With DFT-r2SCAN, we obtain for a neutral O vacancy (3-fold site) in BaNb2O6Ti2 [P4/mmm] (33-atom supercell, referenced to the pure elements) an E_form of 6.0 eV.
Calculations on neutral antisite Ta on the Co sublattice in CoRuTaZn [F-43m] (32-atom supercell, referenced to the pure elements) with BLYP (remark: doubtful: it includes the strain energy of another functional's geometry) yield an E_form of 2.8 eV.
With vdW-DF-cx, we obtain for a neutral Ge-on-Sn antisite (next to 1 Si and 3 Sn) in Sn3Ge7Si2 [P3m1] (36-atom cell, from the pure elements) (remark: doubtful: it includes the strain energy of another functional's geometry) an E_form of -0.5 eV.
Calculations on a neutral Sn self-interstitial in O2ScSn [R-3m] (28-atom supercell, referenced to the pure elements) with DFT-HSE06 (remark: doubtful: it includes the strain energy of another functional's geometry) yield an E_form of 3.7 eV.
Calculations on a neutral W vacancy (site 3 of 3) in Se8VW3 [Pmm2] (24-atom supercell, referenced to the pure elements) with SCAN+rVV10 (remark: doubtful: the cells may be in different spin or electronic states, so their differences needn't come from the stated change) yield an E_form of 4.7 eV.
Calculations on a neutral Sn vacancy (site 1 of 5) in La3ScSn12 [P4/mmm] (32-atom supercell, referenced to the pure elements) with DFT-PBEsol (remark: doubtful) yield an E_form of 1.1 eV.
With rev-vdW-DF2, we obtain for neutral antisite N on the Al sublattice in AlHf2N MAX phase (32-atom supercell, referenced to the pure elements) (remark: doubtful: it includes the strain energy of another functional's geometry) an E_form of 1.0 eV.
Calculations on a neutral Ru-on-La antisite in SrLaRu2Ge2 [P4mm] (24-atom cell, from the pure elements) with DFT-HSE06 (remark: doubtful: it includes the strain energy of another functional's geometry) yield an E_form of 4.3 eV.
With r2SCAN+rVV10, we obtain for neutral antisite Sn on the Zr sublattice in Ru2SnZr [P4/mmm] (32-atom supercell, referenced to the pure elements) an E_form of 1.7 eV.
Calculations on a neutral Pt vacancy in PtSiY [Pnma] (24-atom supercell, referenced to the pure elements) with PET-OMat-S (machine-learned potential) yield an E_form of 3.1 eV.
Calculations on neutral antisite Zn on the Be sublattice in B2BaBe2F2O6Zn [P-3] (42-atom supercell, referenced to the pure elements) with optPBE-vdW (remark: doubtful: it includes the strain energy of another functional's geometry) yield an E_form of 4.1 eV.
Calculations on a neutral S vacancy (next to 2 Ti and 1 V) in V2TiMoS8 [Pmm2] (24-atom cell, from the pure elements) with SCAN+rVV10 (remark: doubtful: it includes the strain energy of another functional's geometry) yield an E_form of 1.6 eV.
Calculations on a neutral O vacancy (next to 1 Al and 1 Ti) in AlO9Sr3Ti2 [P-3m1] (45-atom supercell, referenced to the pure elements) with BEEF-vdW (remark: doubtful: it includes the strain energy of another functional's geometry) yield an E_form of 0.2 eV.
With SCAN+rVV10, we obtain for neutral antisite Cs on the Rb sublattice in CsHgRbTe [F-43m] (32-atom supercell, referenced to the pure elements) an E_form of -0.1 eV.
Calculations on a neutral K vacancy (next to 4 K and 6 Tl) in KTl [Cmce] (Tl-rich limit, 24-atom supercell) with r2SCAN+D4 yield an E_form of 0.8 eV.
With DFT-HSE06, we obtain for neutral antisite Ir on the As sublattice in As3Ir6SiSr [P-6m2] (33-atom supercell, referenced to the pure elements) (remark: doubtful: it includes the strain energy of another functional's geometry) an E_form of 2.5 eV.
Calculations on a neutral Ti vacancy in Ti2MnFe [Fm-3m] (32-atom cell, from the pure elements) with r2SCAN+rVV10 (remark: doubtful) yield an E_form of 3.5 eV.
With DFT-PBEsol, we obtain for a neutral Zn vacancy (site 1 of 2) in Hg3Se5Zn2 [Cm] (30-atom supercell, referenced to the pure elements) (remark: doubtful) an E_form of 2.6 eV.
Calculations on a neutral Ga-on-Al antisite (site 3 of 3) in Ga3Al3As4Sb2 [P3m1] (48-atom cell, from the pure elements) with DFT-r2SCAN (remark: doubtful: it includes the strain energy of another functional's geometry) yield an E_form of 0.1 eV.
With DFT-r2SCAN, we obtain for neutral B in an interstitial position in Mg2Pt9Ru [P4/mmm] (24-atom supercell, referenced to the pure elements) (remark: doubtful) an E_form of 0.1 eV.
With DFT-r2SCAN, we obtain for a neutral Sr vacancy in Pt4Sr3Zn4 [I-42m] (33-atom supercell, referenced to the pure elements) (remark: doubtful) an E_form of 3.4 eV.
Calculations on a neutral Te vacancy (site 1 of 4) in Te12Th7 [P-6] (Te-rich limit, 38-atom supercell) with DFT-HSE06 (remark: doubtful: it includes the strain energy of another functional's geometry) yield an E_form of 2.9 eV.
Calculations on a neutral P vacancy (site 5 of 5) in Ba2IP7 [P21/m] (40-atom supercell, referenced to the pure elements) with r2SCAN+D4 (remark: doubtful: it includes the strain energy of another functional's geometry) yield an E_form of 2.2 eV.
Calculations on a neutral Br vacancy (3-fold site) in Br5Cs3Li2 [Imm2] (30-atom supercell, referenced to the pure elements) with DFT-r2SCAN yield an E_form of 4.5 eV.